## Si<sub>3</sub>N<sub>4</sub> on (111) silicon, mean line of the regular Si atoms inside the Si in a stack
PBEsol on HSE06 geometries results
remark: one small model of the interface; the frozen core made Si's shifts 12% too large in test molecules
site-to-site standard deviation of the initial-state Si 2p binding energy shift: 0.10 eV

## HfO<sub>2</sub>/SiO<sub>2</sub> bilayer on (001)-oriented Si<sub>0.5</sub>Ge<sub>0.5</sub> epitaxially strained to the Si lattice, mean line of the regular Si atoms inside the Si0.5Ge0.5 in a stack
PBEsol on HSE06 geometries results
remark: one small model of the interface; the alloy is an ordered stand-in; the frozen core made Si's shifts 12% too large in test molecules
site-to-site standard deviation of the initial-state Si 2p binding energy shift: 0.07 eV